- α-cristobalite SiO2(101) slab bearing 4.9 single silanols (≡Si-OH) per square nanometer of surface, band of the Hf-O stretch of OH bonded to Hf (mixed with the motion of the slab's own bonds; Hf-O stretch of O bonded to Hf and Si; 2 modes per cell) at the reacting site after the step O-HfI3* + H2O → O-HfI2(OH)* + HI (earlier: HfI4 binds at O-H and loses I as HI), computational cell 1.6 nm² in area: r2SCAN+rVV10 (remark: the product may have lower forms) avg. bond length (stretching bonds) 1.973 Å, Cartesian spring constant between the bonded atoms along the internuclear axis 18.0 eV/Å²
- OH-covered monoclinic HfO2(-111) (2.3 terminal OH nm⁻², 2.3 bridging OH nm⁻²), band of the Hf-F stretch of F bonded to Hf and W (mixed with the symmetric Hf-O stretch of OH bonded to two Hf; the higher in wavenumber of 2 such; 2 modes per cell) at the reacting site after the step O-H* + WF6 → O-WF5* + HF, computational cell 1.3 nm² in area: rev-vdW-DF2 (remark: other bonds also changed, which the equation doesn't show; the product may have lower forms) avg. bond length (stretching bonds) 2.113 Å
- amorphous InGaZnO4 with 6.9 OH per nm², band of the Ga-O stretch of OH bonded to Ga (one mode per cell) at the reacting site after the step O-AlCl2* + H2O → O-AlCl(OH)* + HCl (earlier: AlCl3 monomer binds at O-H and loses Cl as HCl), 1.2 nm² cell: DFT (PBEsol) (remark: one small patch, and a learned potential made the glass; the product may have lower forms) avg. bond length (stretching bonds) 1.834 Å
- adsorbate-free Mo(110), band of the antisymmetric C-H stretch of CH3 bonded to N (2 modes per cell) at the reacting site after the step NMe2* → NMe* + CH3* (earlier: NMe2 is adsorbed alone), computational cell 1.1 nm² in area: rev-vdW-DF2 (remark: the product may have lower forms) avg. bond length (stretching bonds) 1.105 Å